amorphous InGaZnO4 (a-InGaZnO4), In atom (neighbours O at 2.12, 2.13, 2.18 and 2.24 Å; nearest metal Ga at 2.79 Å; 1.79 Å from the defect) with the most spin in its sphere at an O vacancy holding one H (charge 0; as H on metal; the missing O was bonded to 1 In, 1 Ga and 1 Zn; nearest metals Ga at 1.6 Å, In at 1.8 Å, Ga at 2.6 Å, Ga at 3.5 Å and Ga at 3.6 Å); r²SCAN (remark: a learned potential made the glass; the structure isn't a minimum in HSE06; this form is never the stable one in HSE06); net s spin on the atom (in its PAW sphere) 0.070 electrons; net p spin on the atom (in its PAW sphere) 0.074 electrons; net d spin on the atom (in its PAW sphere) 0.012 electrons